First-principles data

According to r²SCAN, ScBiSb2S3Te3 [Pm] (remark: doubtful: it includes the strain energy of another functional's geometry) has a ΔH_mix relative to Bi2Sb2S3Te3 (Pm) and Sc2Sb2S3Te3 (Pm) of -9.257 meV per atom.